Simulation summary

Compound & Case & Theory & Remark & Stable charge across the gap of amorphous In3GaZn2O8 [e] \\
\hline
Al on In's site with added H near the interface of amorphous HfO2 on amorphous In3GaZn2O8 & 6.9 Å into the amorphous In3GaZn2O8 from interface 1 & r²SCAN & one site in one model; shallow levels aren't counted & 1 \\
O vacancy in the vicinity of the a-In$_{3}$GaZn$_{2}$O$_{8}$/a-Al$_{2}$O$_{3}$ interface & z = 0.4 Å into a-Al$_{2}$O$_{3}$ (z = 0 at interface 2), bonding neighbors: 2 Al, 2 Zn & r²SCAN & one site in one model; shallow levels aren't counted; a lower structure may be missing & 2 \\